Computed values

Calculations on the NbCl4 + HCl abstraction channel of the gas-phase H + NbCl5 reaction with ωB97X-D3(BJ) yield an activation entropy at 298 K and 1 bar relative to the separated reactants on the doublet surface of -80.0 J/(mol K) and a ZPVE term in the enthalpy barrier for the doublet channel with respect to infinitely separated reactants of 3.2 kJ mol⁻¹.
Calculations on the gas-phase reaction MoCl5 + Si(OH)(OSiH3)3 → Mo(OH)Cl4 + SiCl(OSiH3)3 (second reactant: a molecular model of a lone silanol; surface modeled: silica) with ωB97X-D3(BJ) yield an activation entropy at 298 K and 1 bar relative to the separated reactants on the doublet surface of -240.1 J/(mol K) and a ZPVE term in the enthalpy barrier for the doublet channel with respect to infinitely separated reactants of 6.8 kJ mol⁻¹.
With ωB97X-D3(BJ), we obtain for the gas-phase addition Mo((CH3)3CN)2(N(CH3)2)2 + NH3 → Mo((CH3)3CNH)((CH3)3CN)(N(CH3)2)2(NH2) a ΔS‡ (298 K, 1 bar, singlet path, vs. separated reactants) of -188.7 J/(mol K) and a ZPE contribution to ΔH‡ relative to the separated reactants on the singlet surface of 1.3 kJ mol⁻¹.
With ωB97X-D3(BJ), we obtain for the gas-phase reaction MoO2Br2 + cyclo[CH2SiH2CH2SiH2] → MoO2(CH2SiH2CH2SiH2Br)Br (second reactant: a molecular model of a carbosilane ring of two Si; surface modeled: a low-k organosilicate) a ΔS‡ (298 K, 1 bar, singlet path, vs. separated reactants) of -186.4 J/(mol K) and a ZPE contribution to ΔH‡ relative to the separated reactants on the singlet surface of 5.4 kJ mol⁻¹.
Calculations on the gas-phase reaction HfCl4 + Si(NH2)4 → Hf(NHSi(NH2)3)Cl3 + HCl (second reactant: a molecular model of an amino group; surface modeled: silicon nitride) with ωB97X-D3(BJ) (remark: another of the model's groups binds in the highest saddle, which may lie too low) yield a ΔS‡ (298 K, 1 bar, singlet path, vs. separated reactants) of -170.8 J/(mol K) and a ZPE contribution to ΔH‡ relative to the separated reactants on the singlet surface of -3.0 kJ mol⁻¹.
Calculations on the bimolecular oxidative-addition reaction between PtCl2(CO)2(g) and SiH2Cl2(g) producing PtH(SiHCl2)Cl2(CO)2(g) with ωB97X-D3(BJ) yield a ΔS‡ (298 K, 1 bar, singlet path, vs. separated reactants) of -158.1 J/(mol K) and a ZPE contribution to ΔH‡ relative to the separated reactants on the singlet surface of -1.8 kJ mol⁻¹.
Calculations on the gas-phase reaction HF + cyclo[NHSiH2NHSiH2] → NH2SiH2NHSiH2F (second reactant: a molecular model of a silazane ring of two Si; surface modeled: silicon nitride) with ωB97X-D3(BJ) (remark: a structure keeps a stray imaginary mode) yield a ΔS‡ (298 K, 1 bar, singlet path, vs. separated reactants) of -136.2 J/(mol K) and a ZPE contribution to ΔH‡ relative to the separated reactants on the singlet surface of 3.7 kJ mol⁻¹.
Calculations on the gas-phase reaction SiCl3(CH2CH2CH3) + SiH3OSiOSiH3 → SiCl(OSiH3)2(SiCl2(CH2CH2CH3)) (second reactant: a molecular model of a twofold Si, which is a silylene; surface modeled: silica) with ωB97X-D3(BJ) yield a ΔS‡ (298 K, 1 bar, singlet path, vs. separated reactants) of -187.2 J/(mol K) and a ZPE contribution to ΔH‡ relative to the separated reactants on the singlet surface of 2.4 kJ mol⁻¹.